Task: estimate the r2SCAN result for an O atom (bonded to 1 In and 2 Ga; 3.55 Å from the defect) at interstitial H (charge -1; as a hydroxyl; nearest metals Zn at 2.4 Å, Zn at 2.5 Å, In at 2.6 Å, Ga at 2.9 Å and Ga at 3.3 Å) in In-Ga-Zn oxide (amorphous, 2:3:1 metal atomic ratio) (remark: such values missed their lab check; a learned potential made the glass; metals trap two of the electrons, and in HSE06 such forms are almost never as stable as charge +1; includes a lasting rearrangement of the glass).
Answer: C_Q(¹⁷O) 4.42 MHz and asymmetry parameter of the nuclear quadrupole interaction 0.69

Task: estimate the HSE06 on r²SCAN geometries result for an O atom (bonded to 2 In and 2 Zn; 3.04 Å from the defect) at an O vacancy (charge 0; the missing O was bonded to 2 In and 2 Zn; nearest metals Zn at 1.4 Å, In at 1.8 Å, Zn at 1.9 Å, In at 2.5 Å and In at 3.5 Å) in amorphous In-Ga-Zn oxide (In:Ga:Zn = 2:1:3) (remark: such values missed their lab check; a learned potential made the glass).
Answer: C_Q(¹⁷O) 3.36 MHz

Q: What does HSE06 on r²SCAN geometries give for an O atom (bonded to 1 In, 2 Ga and 1 Zn; to 1 In and 2 Ga without the defect; 2.90 Å from the defect) at interstitial H (charge -1; as a hydroxyl; nearest metals Zn at 2.3 Å, Zn at 2.4 Å, Zn at 2.6 Å, Ga at 2.8 Å and Ga at 3.5 Å) in In-Ga-Zn oxide (amorphous, 1:2:1 metal atomic ratio) (remark: such values missed their lab check; a learned potential made the glass; metals trap two of the electrons, and in HSE06 such forms are almost never as stable as charge +1; includes a lasting rearrangement of the glass)?
A: The C_Q(¹⁷O) is -3.07 MHz.

Task: estimate the HSE06 on r²SCAN geometries result for an O atom (bonded to 3 In and 1 Ga; 3.34 Å from the defect) at an O vacancy (charge 0; the missing O was bonded to 1 In and 2 Ga; nearest metals Ga at 1.5 Å, In at 1.6 Å, Ga at 2.6 Å, Ga at 3.3 Å and In at 3.4 Å) in amorphous InGaO_x (In/Ga = 1/1) (remark: such values missed their lab check; a learned potential made the glass).
Answer: C_Q(¹⁷O) 1.78 MHz

Task: estimate the r2SCAN result for an O atom (bonded to 2 In and 1 Ga; 3.16 Å from the defect) at an O vacancy holding two H (charge +2; as one H on metal and a hydroxyl; the missing O was bonded to 2 In and 2 Ga; nearest metals Ga at 1.8 Å, In at 2.4 Å, Ga at 2.4 Å, In at 2.4 Å and Ga at 3.4 Å) in amorphous InGaO_x (In/Ga = 3/1) (remark: such values missed their lab check; a learned potential made the glass).
Answer: C_Q(¹⁷O) 6.62 MHz and asymmetry parameter of the nuclear quadrupole interaction 0.46

Q: What does LAK on r²SCAN geometries give for an O atom (bonded to 1 In and 3 Zn; 3.32 Å from the defect) at interstitial H (charge -1; as a hydroxyl; nearest metals Zn at 2.2 Å, Zn at 2.5 Å, Zn at 2.6 Å, In at 2.8 Å and In at 2.9 Å) in amorphous InZnO_x (In/Zn = 1/2) (remark: such values missed their lab check; a learned potential made the glass; it may ionize in a larger cell; metals trap two of the electrons, and in HSE06 such forms are almost never as stable as charge +1; the sign means little, as η is near 1)?
A: The C_Q(¹⁷O) is 1.89 MHz.

Task: estimate the r2SCAN result for an O atom (bonded to 2 In and 1 Ga; 3.81 Å from the defect) at interstitial H (charge +1; as a hydroxyl; nearest metals Ga at 2.5 Å, In at 2.6 Å, Ga at 2.7 Å, Ga at 2.8 Å and In at 3.2 Å) in amorphous InGaO_x (In/Ga = 1/2) (remark: such values missed their lab check; a learned potential made the glass).
Answer: C_Q(¹⁷O) -3.64 MHz and asymmetry parameter of the nuclear quadrupole interaction 0.80

Task: estimate the LAK on r²SCAN geometries result for an O atom (bonded to 3 Ga; 2.85 Å from the defect) at interstitial H (charge +1; as a hydroxyl; nearest metals Ga at 2.5 Å, Ga at 2.6 Å, Ga at 2.6 Å, Ga at 3.1 Å and Ga at 3.2 Å) in In-Ga-Zn oxide (amorphous, 1:4:1 metal atomic ratio) (remark: such values missed their lab check; a learned potential made the glass).
Answer: C_Q(¹⁷O) 4.69 MHz

Q: What does HSE06 on r²SCAN geometries give for an O atom (bonded to 1 In and 2 Zn; to 1 In and 3 Zn without the defect; 2.88 Å from the defect) at an O vacancy holding one H (charge -1; as H on metal; the missing O was bonded to 1 In and 3 Zn; nearest metals Zn at 1.7 Å, Zn at 1.9 Å, Zn at 2.0 Å, In at 2.4 Å and Zn at 3.6 Å) in In-Ga-Zn oxide (amorphous, 1:1:4 metal atomic ratio) (remark: such values missed their lab check; a learned potential made the glass; it may ionize in a larger cell; metals trap two of the electrons, and in HSE06 such forms are almost never as stable as charge +1; includes a lasting rearrangement of the glass; the sign means little, as η is near 1)?
A: The C_Q(¹⁷O) is 5.61 MHz.

Q: What does LAK on r²SCAN geometries give for an O atom (bonded to 3 Ga; 3.91 Å from the defect) at interstitial H (charge +1; as a hydroxyl; nearest metals Ga at 2.4 Å, Ga at 2.5 Å, Ga at 2.5 Å, Zn at 3.0 Å and Ga at 3.1 Å) in amorphous GaZnO_x (Ga/Zn = 5/1) (remark: such values missed their lab check; a learned potential made the glass)?
A: The C_Q(¹⁷O) is 4.14 MHz.

Q: What does LAK on r²SCAN geometries give for an O atom (bonded to 1 In and 3 Zn; 3.20 Å from the defect) at an O vacancy with one H 3.9 Å away (charge -1; as H on metal; the missing O was bonded to 1 Ga and 3 Zn; the metals nearest to the vacant site are Ga at 1.6 Å, Zn at 1.6 Å, Ga at 2.0 Å, Ga at 3.2 Å and Ga at 3.3 Å) in In-Ga-Zn oxide (amorphous, 1:3:2 metal atomic ratio) (remark: such values missed their lab check; a learned potential made the glass; it may ionize in a larger cell; metals trap two of the electrons, and in HSE06 such forms are almost never as stable as charge +1)?
A: The C_Q(¹⁷O) is -1.67 MHz.

Task: estimate the HSE06 on r²SCAN geometries result for an O atom (of a hydroxyl; neighbours Ga at 1.83 Å (which has 4 O), Zn at 1.98 Å (4 O); H at 1.002 Å; 1.0 Å from the defect) at an O vacancy holding two H (charge +2; as one H on metal and a hydroxyl; the missing O was bonded to 2 Ga and 1 Zn; nearest metals Ga at 1.9 Å, Ga at 1.9 Å, Ga at 2.9 Å, Zn at 3.0 Å and Zn at 3.3 Å) in amorphous Ga-Zn oxide (Ga:Zn = 1:2) (remark: such values missed their lab check; a learned potential made the glass).
Answer: C_Q(¹⁷O) 5.75 MHz and asymmetry parameter of the nuclear quadrupole interaction 0.59

Task: estimate the r2SCAN result for an O atom (bonded to 4 In; 3.00 Å from the defect) at interstitial H (charge +1; as a hydroxyl; nearest metals In at 2.6 Å, Zn at 2.6 Å, In at 2.6 Å, In at 2.7 Å and In at 3.2 Å) in amorphous InZnO_x (In/Zn = 1/1) (remark: such values missed their lab check; a learned potential made the glass).
Answer: C_Q(¹⁷O) 1.49 MHz and asymmetry parameter of the nuclear quadrupole interaction 0.73

Task: estimate the LAK on r²SCAN geometries result for an O atom (bonded to 2 Ga and 2 Zn; to 1 Ga and 2 Zn without the defect; 2.54 Å from the defect) at interstitial H (charge -1; as H on metal; nearest metals Ga at 1.6 Å, Zn at 2.5 Å, Zn at 3.0 Å, Zn at 3.1 Å and Zn at 3.2 Å) in amorphous GaZnO_x (Ga/Zn = 2/1) (remark: such values missed their lab check; a learned potential made the glass; usually not the lowest form at this charge).
Answer: C_Q(¹⁷O) -3.30 MHz

Task: estimate the LAK on r²SCAN geometries result for an O atom (bonded to 1 In and 2 Ga; 3.86 Å from the defect) at interstitial H (charge -1; as H on metal; nearest metals In at 1.8 Å, In at 1.8 Å, Ga at 3.0 Å, Ga at 3.1 Å and In at 3.3 Å) in amorphous InGaO_x (In/Ga = 2/1) (remark: such values missed their lab check; a learned potential made the glass; usually not the lowest form at this charge).
Answer: C_Q(¹⁷O) 2.88 MHz

Task: estimate the HSE06 on r²SCAN geometries result for an O atom (bonded to 1 In and 2 Zn; 2.84 Å from the defect) at interstitial H (charge -1; as H on metal; nearest metals Zn at 1.6 Å, Zn at 2.4 Å, Zn at 2.4 Å, Zn at 2.7 Å and Zn at 3.2 Å) in amorphous In-Zn oxide (In:Zn = 1:3) (remark: such values missed their lab check; a learned potential made the glass; usually not the lowest form at this charge; includes a lasting rearrangement of the glass).
Answer: C_Q(¹⁷O) 4.61 MHz

Task: estimate the r²SCAN with semicore states result for an O atom (bonded to 1 In, 1 Ga and 2 Zn at 1.86 to 2.46 Å) in In-Ga-Zn oxide (amorphous, 3:2:1 metal atomic ratio) (defect-free, quenched sample 4) (remark: such values missed their lab check; a learned potential made the glass).
Answer: C_Q(¹⁷O) 3.91 MHz

Task: estimate the HSE06 on r²SCAN geometries result for an O atom (bonded to 4 In; 3.71 Å from the defect) at interstitial H (charge -1; as H on metal; nearest metals In at 1.8 Å, In at 3.1 Å, In at 3.4 Å, In at 3.5 Å and In at 3.5 Å) in amorphous In-Ga-Zn oxide (In:Ga:Zn = 4:1:1) (remark: such values missed their lab check; a learned potential made the glass; usually not the lowest form at this charge).
Answer: C_Q(¹⁷O) -3.61 MHz

Task: estimate the r2SCAN result for an O atom (bonded to 2 In and 1 Zn; to 3 In and 1 Zn without the defect; 3.88 Å from the defect) at interstitial H (charge +1; as a hydroxyl; nearest metals Zn at 2.4 Å, Zn at 2.4 Å, In at 2.7 Å, In at 2.9 Å and Ga at 3.0 Å) in In-Ga-Zn oxide (amorphous, 3:1:1 metal atomic ratio) (remark: such values missed their lab check; a learned potential made the glass; the sign means little, as η is near 1).
Answer: C_Q(¹⁷O) -4.16 MHz and asymmetry parameter of the nuclear quadrupole interaction 0.96

Q: What does r²SCAN with semicore states give for an O atom (bonded to 3 Ga at 1.88 to 2.18 Å) in amorphous InGaO_x (In/Ga = 1/5) (defect-free, quenched sample 4) (remark: such values missed their lab check; a learned potential made the glass)?
A: The C_Q(¹⁷O) is 4.17 MHz.

Task: estimate the HSE06 on r²SCAN geometries result for an O atom (bonded to 4 In; 3.86 Å from the defect) at an O vacancy (charge 0; the missing O was bonded to 4 In; nearest metals In at 1.7 Å, In at 2.2 Å, In at 2.3 Å, In at 2.6 Å and In at 3.8 Å) in In$_2$O$_3$ (amorphous) (remark: such values missed their lab check; a learned potential made the glass; it may ionize in a larger cell; includes a lasting rearrangement of the glass; the sign means little, as η is near 1).
Answer: C_Q(¹⁷O) 2.95 MHz

Q: What does HSE06 on r²SCAN geometries give for an O atom (bonded to 2 In and 2 Zn; 3.48 Å from the defect) at interstitial H (charge -1; as a hydroxyl; nearest metals Zn at 2.4 Å, Zn at 2.4 Å, Zn at 2.4 Å, Ga at 2.6 Å and In at 2.7 Å) in In-Ga-Zn oxide (amorphous, 5:1:6 metal atomic ratio) (remark: such values missed their lab check; a learned potential made the glass; it may ionize in a larger cell; metals trap two of the electrons, and in HSE06 such forms are almost never as stable as charge +1; includes a lasting rearrangement of the glass; the sign means little, as η is near 1)?
A: The C_Q(¹⁷O) is 0.84 MHz.

Task: estimate the r2SCAN result for an O atom (bonded to 3 In and 1 Ga; 2.88 Å from the defect) at an O vacancy (charge 0; the missing O was bonded to 3 In and 1 Ga; nearest metals Ga at 1.5 Å, In at 2.2 Å, In at 2.2 Å, In at 2.8 Å and In at 3.6 Å) in amorphous In-Ga-Zn oxide (In:Ga:Zn = 10:1:1) (remark: such values missed their lab check; a learned potential made the glass; the structure isn't a minimum in HSE06; includes a lasting rearrangement of the glass).
Answer: C_Q(¹⁷O) -2.38 MHz and asymmetry parameter of the nuclear quadrupole interaction 0.26

Task: estimate the r2SCAN result for an O atom (bonded to 3 Ga; 2.82 Å from the defect) at interstitial H (charge +1; as a hydroxyl; nearest metals Ga at 2.4 Å, Ga at 2.7 Å, Ga at 3.1 Å, Ga at 3.3 Å and Ga at 3.3 Å) in Ga$_2$O$_3$ (amorphous) (remark: such values missed their lab check; a learned potential made the glass).
Answer: C_Q(¹⁷O) 6.26 MHz and asymmetry parameter of the nuclear quadrupole interaction 0.55